Simulation summary

At the r2SCAN+rVV10 with PBEsol's Born charges and ε∞ level, a (111)-oriented rock-salt MgO/CaO superlattice (alternating 3 and 1 cation layers, zero-stress cell, space group R-3m, pseudocubic axes a ≤ b ≤ c, single domain, 0 K, constant strain) (remark: not checked against measurements; r2SCAN+rVV10 misses the rise in permittivity seen in real (Be,Mg)O films) shows a permittivity between fields of ±1 MV/cm (normal to the layers) of 11.4, a polarization induced by 1 MV/cm (normal to the layers) of 0.92 μC/cm² and an energy density stored at 1 MV/cm (normal to the layers) of 0.46 J/cm³.
According to DFT-PBEsol, rutile-type TiO₂ with 1 Be and 1 W substituted on the Ti sublattice per 16-formula-unit cell (lowest-energy arrangement identified, unstressed, P1, a ≤ b in the ideal rutile setting, single-domain constant-strain response at 0 K) (remark: the same calculation in r2SCAN+rVV10 missed its lab check; the rutile cell is partly reconstructed; the rutile cell can't hold a distortion that may lower it; the cell is polar, so this may be a frozen ferroelectric's response; undoped rutile TiO2 comes out much too soft) has a permittivity between fields of ±1 MV/cm (along c) of 178, a polarization induced by 1 MV/cm (along c, in the stiffer sense) of 14.93 μC/cm², an energy density stored at 1 MV/cm (along c, in the stiffer sense) of 6.41 J/cm³, a polarization induced by 1 MV/cm (along c, in the softer sense) of 16.38 μC/cm² and an energy density stored at 1 MV/cm (along c, in the softer sense) of 7.40 J/cm³.